{"formula": "In9Ni4Pr11", "sg": "Cmmm, no. 65", "xc": "r²SCAN+rVV10", "shear modulus of elasticity [GPa]": 31, "elastic modulus (E) [GPa]": 80}
{"formula": "SrCaMgP2", "sg": "Cmc21", "xc": "HSE06 hybrid DFT", "theoretical bandgap [eV]": 2.1}
{"formula": "Zn5Te4S", "sg": "Imm2", "xc": "r²SCAN with spin-orbit coupling", "spin splitting at the top of the valence band with the r2SCAN meta-GGA [meV]": 0.000, "VBM k-linear spin-splitting strength (r2SCAN+SOC) [eV Å]": 0.18, "Rashba contribution to the spin texture at the valence band edge (r2SCAN) [%]": 22, "proportion of spin along one axis at the top of the valence band (r2SCAN meta-GGA) [%]": 92, "overall weight of one spin axis in the VB-edge spin texture with the r2SCAN meta-GGA [%]": 85}
{"formula": "Gd7O16OsSc8", "sg": "R3m, no. 160", "xc": "r2SCAN meta-GGA", "bulk modulus B0 [GPa]": 120}
{"formula": "YCuTe2", "sg": "P3m1", "xc": "r²SCAN+rVV10", "volume [Å^3/atom]": 28}
{"formula": "ThCr2Si2-type Co2LaSi2", "xc": "r2SCAN meta-GGA", "√⟨v_F²⟩ [10⁵ m/s]": 3.65, "plasma frequency for light polarized along a [eV]": 3.28, "plasma energy along the b direction [eV]": 3.28, "plasma energy along the c direction [eV]": 4.14}
{"formula": "BiO48Pm15Se8", "sg": "P1, no. 1", "xc": "HSE06 hybrid DFT", "remark": "4f levels left out", "theoretical SOC-corrected band gap [eV]": 4.50}
{"formula": "two-layer pseudowollastonite (calcium metasilicate)", "sg": "C2/c, no. 15", "xc": "HSE06 hybrid DFT", "theoretical direct band gap [eV]": 6.58}
{"formula": "monoclinic praseodymium titanate", "xc": "HSE06 hybrid DFT", "remark": "4f levels left out", "theoretical bandgap [eV]": 4.6}
{"formula": "Bi2CuFeO6", "sg": "P2_1/c, no. 14", "xc": "r²SCAN+U", "net magnetic moment μ [Bohr magnetons per atom]": 0.3}
{"formula": "SrCa3Ag4", "sg": "Pmm2", "xc": "r2SCAN meta-GGA", "E_f [eV per atom]": -0.3}
{"formula": "GeTiZr", "sg": "I4/mmm, no. 139", "xc": "r2SCAN meta-GGA", "volume [Å^3/atom]": 18}
{"formula": "Ta3C2", "sg": "P-3m1", "xc": "r2SCAN meta-GGA", "surface energy γ of the lowest-energy face in its most stable termination [J/m2]": 2.47, "WF of the most easily formed facet in its most stable termination [eV]": 4.84}
{"formula": "BiGeO5Y", "sg": "Pbca, no. 61", "xc": "r2SCAN meta-GGA", "volume [Å^3/atom]": 14}
{"formula": "CdPo", "sg": "F-43m", "xc": "HSEsol", "theoretical direct band gap [eV]": 0.11, "theoretical SOC-corrected band gap [eV]": 0.00, "mass density [g cm⁻³]": 7.21, "formation energy with respect to competing phases [meV/atom]": -214, "experimental value": "density 7.2 g/cm³ (sphalerite)"}
{"formula": "ILa4S3", "sg": "P6_3/mmc, no. 194", "xc": "r2SCAN meta-GGA", "bulk modulus B0 [GPa]": 66}
{"formula": "Ag18CoN6Se5O18", "sg": "P3", "xc": "r2SCAN meta-GGA", "theoretical bandgap [eV]": 0.0}
{"formula": "MgP2Sr2", "sg": "Cmc2_1, no. 36", "xc": "HSE06 hybrid DFT", "theoretical bandgap [eV]": 2.0}
{"formula": "(11-21)-oriented CoSnZr surface", "sg": "P-62m, no. 189", "xc": "r2SCAN meta-GGA", "remark": "on the ZrCo side of (11−21), with the saddle 0.41 eV below the gas", "energy barrier for dissociating gaseous NH3 on the surface (r²SCAN) [eV]": 0.00}
{"formula": "BeMgSe2", "sg": "I-42d, no. 122", "xc": "HSE06 hybrid DFT", "theoretical bandgap [eV]": 3.6}
{"formula": "N8Y5Zr3", "sg": "R-3m, no. 166", "case": "arsenic interstitial (As(i))", "xc": "r2SCAN meta-GGA", "remark": "with one N atom pushed out of its site, with the framework broken", "As binding energy (one added atom) [eV]": -5.19}
{"formula": "Tm2CoSi2", "sg": "C2/m", "xc": "r2SCAN meta-GGA", "mass density [g cm⁻³]": 8.39, "formation energy with respect to competing phases [meV/atom]": 2, "Fermi-level density of states [per eV per atom]": 0.48}
{"formula": "Ag2GeS3", "sg": "Cmc2_1, no. 36", "xc": "DD-r²SCANH with spin-orbit coupling", "excess of the smallest direct bandgap over the fundamental bandgap at the DD-r2SCANH level [eV]": 0.16}
{"formula": "Cs2BaCl4", "sg": "I-42d", "xc": "r²SCAN+rVV10", "shear modulus of elasticity [GPa]": 10, "elastic modulus (E) [GPa]": 27}
{"formula": "Al32N", "sg": "P-43m, no. 215", "case": "no spin", "xc": "r2SCAN meta-GGA", "E_f [eV per atom]": 0.0}
{"formula": "Ca3NPd", "sg": "Pm-3m, no. 221", "xc": "r²SCAN+rVV10", "E_f [eV per atom]": -0.8}
{"formula": "alpha-rubidium telluride", "xc": "HSE06 hybrid DFT", "theoretical bandgap [eV]": 2.5, "experimental value": "Rb2Te (phase not stated): band gap 3.3 eV"}
{"formula": "(10-3)-oriented Bi6FeNb3O18 surface", "sg": "P1, no. 1", "xc": "r2SCAN meta-GGA", "remark": "perhaps lowered by a distortion", "surface energy γ [J/m2]": 0.8}
{"formula": "(111)-oriented Au2CaSi surface", "sg": "Pnma, no. 62", "xc": "r2SCAN meta-GGA", "remark": "perhaps lowered by a distortion", "surface energy γ [J/m2]": 0.8}
{"formula": "Ga2O6Sr3", "sg": "R-3c, no. 167", "xc": "HSE06 hybrid DFT", "theoretical direct band gap [eV]": 4.57, "theoretical SOC-corrected band gap [eV]": 4.56, "mass density [g cm⁻³]": 4.65, "formation energy with respect to competing phases [meV/atom]": 20}
{"formula": "(20-23)-oriented C3Nb2SiTi2 surface", "sg": "P6_3/mmc, no. 194", "xc": "r2SCAN meta-GGA", "surface energy γ [J/m2]": 2.4}
{"formula": "Be15GaSi16As32", "sg": "I-4", "xc": "r²SCANh", "theoretical bandgap [eV]": 0.0}